{"compound": "a-InGaZnO4 (low density, 5.24 g/cc)", "system": "O atom (of those within 4 Å) whose 1s level changes most at an O vacancy holding one H (charge -1; with two electrons trapped on metals)", "method": "LAK ΔSCF on r2SCAN geometries", "remark": "not checked against measurements; a learned potential made the glass; some sites may ionize in a larger cell; some sites include a lasting rearrangement of the glass; most sites are probably less stable than at charge +1", "O 1s binding energy shift scatter (1σ, 30 sites) [eV]": 0.43}